| Crystal | Space group | System | Theory | Remark | Result |
|---|---|---|---|---|---|
| a-Ga2O3 | - | Ga atom (bonded to 5 O at 1.83 to 2.26 Å), defect-free, melt-quenched sample 4 | r²SCAN with semicore states | such values missed their lab check; a learned potential made the glass | ⁷¹Ga C_Q -18.5 MHz |
| exit-channel complex of the gas-phase AlF3 + H → AlF2 + HF abstraction | - | spin-1/2 state | r²SCAN-D4//ωB97X-D3(BJ) | not checked against measurements | enthalpy relative to the separated reactants at 298 K 31.8 kJ mol⁻¹ |
| 5-layer stack of GaS in AbbA BccB CaaC AbbA BccB stacking | - | stacking listed bottom to top, anions in uppercase | r²SCAN+rVV10 | - | lattice constant (fixed at the monolayer value) 3.576 Å |
| tantalum(IV) carbide | Fm-3m, no. 225 | H trapped at a vacancy of C | r²SCAN | not checked against measurements | common logarithm of the vacancy content per matrix atom that puts half of the H in H–vacancy complexes at 100 °C -28.8; common logarithm of the vacancy content per matrix atom that puts half of the H in H–vacancy complexes at 400 °C -16.0; common logarithm of the vacancy content per matrix atom that puts half of the H in H–vacancy complexes at 800 °C -10.2 |
| alpha-quartz SiO2 | P3221 | vacancy of Si next to interstitial H, charge -3, C1 symmetry, local vibrational mode: the 3rd highest of 3, a bend or wag of H across its bond to O, in a phonon gap | r²SCAN | its lab check passed, but had no case like this; may depend on the cell's size and k-points | harmonic frequency 1028 cm⁻¹ |
| the aqueous cleavage of the Si-Ge bond of Si(GeH3)(OH)2-GeH3 (a cluster model of SiGe) by water (helped by H3PO4) | - | 3 further explicit waters, etchant at 1 mol/L, associative path | ωB97M-V/SMD//B3LYP-D4 | this method missed its lab check; ωB97M-V's barriers for Ge and SiGe are far above those from measured etch rates | Gibbs energy of activation at 25 °C taken as the largest increase from the reactants or any preceding minimum 86.0 kJ mol⁻¹; decadic logarithm of the Eyring–Polanyi rate per bond in s⁻¹ at 25 °C with etchant at 1 mol dm⁻³ -2.3; log k_2 (Eyring, per bond, k_2 in M⁻¹ s⁻¹, 25 °C, infinite dilution) -2.3 |
| gaseous Ti(NCO)4 | - | - | PBE0-D3(BJ) | - | Ti-N bond length (central atom to ligand) 1.866 Å; intrinsic atomic orbital (IAO) charge of the central Ti atom 1.48 e; net Bader charge on the Ti center 2.31 e |
| SiMeCl3 adsorbed on Ru(0001), with a quarter layer of O in hcp hollows (2×2) | - | coverage 0.99 per nm², reacted: split into SiCH3Cl (on O and Ru) and 2 × Cl (on Ru), 2 Si-Cl bonds opened | rev-vdW-DF2 | not checked against measurements; other products may be lower | reactive adsorption energy relative to the gas-phase molecule (negative = exothermic) -2.49 eV |
| Re_Mo in free-standing monolayer 2H-MoS2 | - | - | HSE | - | stable charge state at midgap Fermi level 1 e; maximum stable charge state 1 e; lowest thermodynamically stable charge state 0.00 e |
| step MoF6* + Si* → MoF5* + SiF* on Mo3Si(110) with Si termination | - | - | rev-vdW-DF2 | this method puts whole depositions too far uphill | ΔE of reaction with adsorbates at infinite separation -1.22 eV |
| interstitial P in amorphous W2N | - | geometry-optimized from the largest cavities, site average | PBEsol on r²SCAN geometries | the same calculation in r2SCAN missed its lab check; a learned potential made the glass; some hops end in hardly any well; the glass settled further at some sites; single hops understate the barrier to diffusion | lowest single-hop migration barrier 1.87 eV; dissolution energy at the saddle point of the lowest-barrier hop, relative to bulk P 0.83 eV |
| α-Zr | P63/mmc | r2SCAN structure | r²SCAN | - | average carrier speed at the Fermi level 4.85 ×10⁵ m/s |
| [MoOF(OH)4]²⁻ dissolved in water | - | distorted O_h, 2S+1 = 2 | ωB97M-V/SMD//B3LYP-D4 with no outer waters | - | IAO charge on Mo 1.81 e; intrinsic atomic orbital (IAO) partial charge of the F ligand -0.74 e; IAO charge q(O) of the oxo group -0.68 e; mean partial charge per coordinated hydroxide in the intrinsic atomic orbital basis -0.60 e; highest IAO charge on any H atom 0.374 e; spin population at the Mo center 0.94 |
| H-precovered 4H-SiC(0001) surface with bilayer steps, bare only where the reaction needs open sites | - | reaction H(g) + NH2* → NH* + H2(g) (abstraction by a radical) at a surface C atom at a step's edge, with an H-terminated C neighbour, 2.62 nm² supercell | rev-vdW-DF2//r²SCAN+rVV10 | not checked against measurements | reaction energy ΔE, separated reactants → separated products -0.74 eV |
| Cl dopant at the O site of amorphous In-Zn-O with cation ratio In:Zn = 2:1 | - | charge +1, as a chloride ion, with Cl bonded to In at 2.54 Å, In at 2.69 Å | r²SCAN | a learned potential made the glass | highest local vibrational mode frequency of the defect (harmonic, frozen host) 265 cm⁻¹; Bader partial charge on that chlorine -0.70 e |
| chain-C6 adsorbed on Mo(321) | - | chain-C6: a chain of bare carbon atoms | rev-vdW-DF2 | this method missed its lab check | formation energy referenced to gas-phase CH4 and H2 6.63 eV |
| gas-phase reaction IrCp(CO)(PF3) → IrCp(PF3) + CO | - | - | ωB97M(2)//PBE0-D3(BJ) | not checked against measurements | bond dissociation enthalpy at 298 K 306.3 kJ mol⁻¹ |
| a-InGaZnO4 | - | In atom (neighbours O at 2.13, 2.13, 2.18, 2.21 and 2.21 Å; H at 2.44 Å; nearest metal Zn at 3.13 Å; 1.96 Å from the defect) at an O vacancy holding one H (charge 0; as H on metal; the missing O was bonded to 3 In and 1 Ga; nearest metals Ga at 1.7 Å, In at 2.0 Å, In at 2.3 Å, In at 2.5 Å and Ga at 3.4 Å) | HSE06 on r²SCAN geometries | a learned potential made the glass; this form is never the stable one in HSE06 | s-orbital spin population in the atom's PAW sphere 0.009 electrons; atomic p spin population (PAW sphere) 0.005 electrons; spin-up minus spin-down d occupation in the atom's PAW sphere 0.001 electrons |
| elementary step Me-amd_ads + HCOOH_ads → HMe-amd_ads + HCOO_ads on the (111) facet of Cu | - | HMe-amd: N,N'-dimethylacetamidine, Me-amd: N,N'-dimethylacetamidinate | optB88-vdW//rev-vdW-DF2 | not checked against measurements | ΔE of reaction with adsorbates at infinite separation -0.43 eV |
| bare Al(111) | - | Si atom (in ClH2Si; bonded to 2 H and Cl, and to Al of the surface) of reacted SiH2Cl2 (split into ClH2Si (on Al) and Cl (on Al)), coverage 0.91 per nm² | r²SCAN ΔSCF on r²SCAN+rVV10 geometries | its lab check passed, but had no case like this; other products may be lower | binding energy E_b of the silicon 2p3/2 level with respect to the Fermi energy after calibration to one experimental line 100.32 eV |
| platinum monosilicide | Pnma, no. 62 | free-standing 0.72 nm thick (010) film, 4 ML, T = 300 K, I ∥ [001] | PBEsol on rescaled r²SCAN geometries | not checked against measurements | conductance per unit width in the ballistic limit (Fermi energy shifted by -0.2 eV) 3.22 G₀/nm; conductance per unit width in the ballistic limit (Fermi energy shifted by -0.1 eV) 3.40 G₀/nm; conductance per unit width in the ballistic limit (Fermi energy shifted by +0.1 eV) 3.39 G₀/nm; conductance per unit width in the ballistic limit (Fermi energy shifted by +0.2 eV) 3.21 G₀/nm |
| O-vacancy defect in a-In-Ga-Zn-O of metal composition In:Ga:Zn = 5:1:3 (atomic) | - | sample #3, 168 atoms | HISS + transition-state theory with r²SCAN prefactors | a learned potential made the glass; not checked against measurements | common logarithm of the defect's diffusion coefficient in cm² s⁻¹, charge state +2, 100 °C -23.2; common logarithm of the defect's diffusion coefficient in cm² s⁻¹, charge state +2, 200 °C -18.3; common logarithm of the defect's diffusion coefficient in cm² s⁻¹, charge state +2, 300 °C -15.1; common logarithm of the defect's diffusion coefficient in cm² s⁻¹, charge state +2, 400 °C -12.9 |
| disilicon dinitride oxide | - | recoiling O atom, sinoite-type, a > b > c, coordinated by 2 Si, 200-atom cell, T = 0 K, initial velocity along [0.34 -0.12 -1], 70° from a bond vector toward a neighbor, aimed to miss the N atom 3.4 Å ahead by 0.9 Å, one run at a recoil energy of 10.9 eV | r²SCAN | not checked against measurements | trajectory maximum of E_pot − E_pot(perfect crystal) 9.58 eV |
| gaseous tris(methylcyclopentadienyl)scandium (Sc(MeCp)3) | - | Sc atom (bonded to 15 C), molecule in vacuo | RPBE ΔSCF on r²SCAN+rVV10 geometries | its lab check passed, but lacked some of these elements; its calibration, in a metal, may not carry over; less sure for a transition metal in a compound | Sc 2p3/2 binding energy (referenced to the vacuum level, calibrated to one measured line) 405.19 eV |
| third intermediate in the aqueous cleavage of the Si-O bond of SiF3-OGe(OH)3 (a cluster model of SiGe's oxide) by F⁻ | - | 3 further explicit waters, etchant at 1 mol/L, associative path; at this point: adduct | ωB97M-V/SMD//B3LYP-D4 | - | Wiberg bond index (WBI) for the Si-O bond to the departing group 0.34; IAO atomic charge at the Si centre 1.98 e; IAO charge on the leaving O -0.80 e |
| cobalt disilicide | - | open step along [11-2] on the (111) surface, fluorite phase, monolayer step from vicinal (132), unreconstructed 7.5 Å terraces topped by an intact Si-Co-Si triple layer, PBEsol-preferred edge termination at the middle of the chemical potential range, its most undercoordinated atom Si with 5 neighbors, 1 extra Si per repeat unit beyond bulk and terraces | GGA-PBEsol | the same calculation in r2SCAN+rVV10 missed its lab check | step energy per repeat unit at the midpoint of the pure-element chemical potential limits 1353 meV; step energy per unit length at chemical potentials midway between the pure-element limits 207.8 meV/Å; step formation energy per period in the Co-rich limit (μ_Co of pure Co) 1790 meV; step formation energy per period in the Si-rich limit (μ_Si of pure Si) 915 meV |
| ion-pair production in the gas phase (e + Mg(SiH3)Cl → Mg(SiH3)⁺ + Cl⁻ + e) | - | - | ωB97M-V//ωB97X-D3(BJ) | not checked against measurements | 0 K thermochemical threshold energy 7.68 eV |
| H-terminated Si(111) (one H per top Si atom) with 2.6 H per nm² replaced by F | - | surface unit cell of 1.15 nm² | r²SCAN+rVV10 | this method missed its lab check on level shifts | vacuum level shift relative to the unmodified surface, referenced to the electrostatic potential deep in the slab 0.62 eV |
| O_i defect in amorphous In-Ga-Zn oxide, cation ratio In:Ga:Zn = 1:4:1 | - | at a site where it rests at charge 0 as a peroxide ion, with O bonded to Ga at 2.03 Å, Ga at 2.10 Å, and O bonded to Zn at 2.03 Å, In at 2.17 Å, In at 2.25 Å | r²SCAN | a learned potential made the glass; not checked against measurements, and a related check on crystals missed; one site in one model | (0/2−) CTL above the VBM 0.49 eV |
| interstitial H near the interface of nitrided SiO2 on 4H-SiC(11-20) | - | 6.8 Å into the 4H-SiC from interface 2, bonded to 1 C at charge +1, bonded to 4 Si at charge -1 | HSE | one site in one model; a metastable level; this method missed its lab check | E_t − E_v (0/-1), a-SiO2 3.82 eV; conduction band minimum of amorphous SiO2 minus the (0/-1) charge transition level 3.65 eV |
| electron-impact ion-pair formation from gas-phase Fe(C6H6) giving C6H6⁺ + Fe⁻ | - | - | ωB97M-V//ωB97X-D3(BJ) | not checked against measurements; unsure, as CCSD(T) disagrees; spin-contaminated | 0 K thermochemical threshold energy 9.26 eV |
| wurtzite AlN doped with 8.33% Y on the cation sites | - | (0001) film, +3% epitaxial strain, one Al44Y4N48 SQS supercell | r²SCAN+rVV10 | - | V per cation 22.61 Å3; axial ratio c/a 1.505; mean wurtzite internal parameter u 0.3947; mean of the two in-plane normal stresses (positive in tension) 11.2 GPa |